Simulation summary

With RPBE on rescaled PBEsol geometries, we obtain for the W (701) surface (Im-3m) (non-reconstructed, misoriented from the (100) plane) (remark: not checked against measurements) a work function φ of 3.9 eV. Experimentally, W (Im-3m) has a work function of 4.55 eV (thermionic).

Calculations on the (112) surface of Ni (Fm-3m) (unreconstructed, vicinal to (111)) with r2SCAN+rVV10 on rescaled PBEsol geometries (remark: not checked against measurements) yield a work function φ of 4.7 eV. As measured, Ni (Fm-3m) has a work function of 4.91 eV (approximate, photoelectric threshold).